DFT results

formula; space group; system; functional; remark; result; experiment
ordered PbS₀.₅Se₀.₅; -; two-dimensional crystal, biaxial strain ε_∥ = +0.5%; LDA (VWN); doubtful; reciprocal of the direction-averaged inverse hole effective mass 0.171 m0; -
TiGeSi; Fdd2; +1.5% [010] uniaxial strain, lateral dimensions fixed; GGA-PBEsol; -; "average distance from each atom to its closest neighbor 2.594 angstrom; shortest Si–X distance (X in the first shell) 2.593 angstrom; maximum distance from Si to its first-shell neighbors 2.818 angstrom"; -
AlInGa2O6; P-3m1; +1% biaxial strain in the (0001) plane, other dimensions held; GGA-PBEsol; -; "average distance from each atom to its closest neighbor 1.973 angstrom; shortest Ga–X distance (X in the first shell) 1.873 angstrom; maximum distance from Ga to its first-shell neighbors 2.001 angstrom"; -
Ta₃WVC₅; Imm2; -1% biaxial strain parallel to (001); GGA-PBEsol; -; "unit-cell parameter a 3.058 angstrom; length of lattice vector b 4.329 angstrom; lattice parameter c 15.58 angstrom; mass per unit volume 13.49 g/cc; average distance from each atom to its closest neighbor 2.154 angstrom; shortest C–X distance (X in the first shell) 2.126 angstrom"; -
Ti (titanium); Fm3̄m; +1.6% [110] uniaxial strain, lateral dimensions fixed; GGA-PBEsol; -; "electronic DOS in a window of about ±0.2 eV centered on the Fermi energy 1.685 states/eV per atom; avg. Fermi velocity v_F 3.472 10⁵ m/s; strain energy 1.065 meV per atom; uniaxial stress (tension positive) 2.827 GPa"; -
Fe3PtNi8; C2/m; -; WC; -; calculated VBM–CBM gap 0.00 eV; -
cubic perovskite potassium manganese trifluoride; -; magnetic moments reversed on every other (001) plane; GGA-PBE; -; highest spin moment of any atom 4.891 μB; KMnF3 (perovskite, Pm-3m): ordered moment = 5 μB (for Mn)
In₃GaSbAs₃; Pm; -1.5% biaxial strain parallel to (001); WC; -; "strain energy 4.590 meV per atom; average in-plane normal stress (+ tensile, − compressive) -1.591 GPa"; -
HgSiNAs; P3m1; -; GGA-PBE; -; "mass per unit volume 6.813 g/cc; average distance from each atom to its closest neighbor 2.039 angstrom; unit-cell parameter a 3.760 angstrom; lattice parameter c 6.323 angstrom; ⟨d_NN⟩ (As site, 4-fold coordination) 2.484 angstrom"; -
Mg₃Zn₃W₂N₈; Pm; -1.5% biaxial strain parallel to (001); GGA-PBEsol; -; volume per atom 12.3 Å³/atom; -
NaScAl₄; Pm; -; PET-MAD-S 1.6 (machine-learned potential); -; volume per atom 19.4 Å³/atom; -
LaRh₂B₂C; I4/mmm; keeping the LaNi₂B₂C lattice; GGA-PBE; -; ρ_0λ along c 14.37 10⁻¹⁶ Ω m²; -